Compound	Symmetry	Functional	Result
InAl3O6	R3	HSE	calculated band gap 5.46 eV
MgSnBi2	R3m	GGA-PBE	density of states within about 0.4 eV of the Fermi level 0.261 states/eV per atom